When the gas-phase reaction HfCp(NEtMe)3 → HfCp(NEtMe)2 + NEtMe is calculated with a collision-limit estimate on ωB97M(2)//PBE0-D3(BJ) (remark: not checked against measurements), the log10(k∞,max/s⁻¹) at 200 °C is -21.6, the log10(k∞,max/s⁻¹) at 300 °C is -14.3 and the log10(k∞,max/s⁻¹) at 400 °C is -9.1.